compound, space group, system, theory, remark, result
lithium niobate-type ZnGeO₃, -, "[11̄00], [112̄0] shear strain component = +5.4%", PBEsol, -, calculated band gap 1.59 eV
Cs2SrCdBr6, Fm-3m, -, mBEEF, -, formation energy -1.93 eV per atom
Mo₂TiTa, Cmmm, in the unit cell of TaWMo₂, r2SCAN, -, calculated band gap 0.00 eV
VSeBr, P2₁/m, -, HSE06+D3, -, largest spin moment on one atom 2.107 μB
Al₂SrS₄, I422, -0.8% isotropic strain within the (110) plane, HSE06, -, "calculated smallest direct gap 4.979 eV; energy relative to the unstrained cell 0.919 meV/atom; mean in-plane stress, positive in tension -0.786 GPa"
NbWRhCu, Pmm2, -, r2SCAN, -, "density of states within about 0.2 eV of the Fermi level 0.611 states/eV per atom; mean Fermi velocity 4.427 10⁵ m/s; Drude plasma energy (mean over directions) 5.200 eV; resistivity times mean free path, ρλ (mean over directions) 9.657 10⁻¹⁶ Ω m²"
ZnIrBa₂N, P4/mmm, +1% [110] uniaxial strain, r2SCAN+SOC, -, "density of states within about 0.2 eV of the Fermi level 0.438 states/eV per atom; energy relative to the unstrained cell 0.326 meV/atom; uniaxial stress, positive in tension 0.413 GPa"
AgMgNaF₆, P312, -, PBEsol, -, volume 13.5 Å³ per atom
WTi₆O₁₂, R3̄, -, LDA, -, largest spin moment on one atom 1.348 μB
InNi₄Sc, Cmmm, -, r2SCAN+rVV10, doubtful: it includes the strain energy of another functional's geometry, formation energy -0.25 eV per atom
In₂LiSbS₂, I4̄m2, in the unit cell of LiIn₂AsS₂, HSE06, -, calculated smallest direct gap 0.811 eV
TiYF₆, Fm3̄m, -, PBEsol, -, net magnetic moment 0.12 μB per atom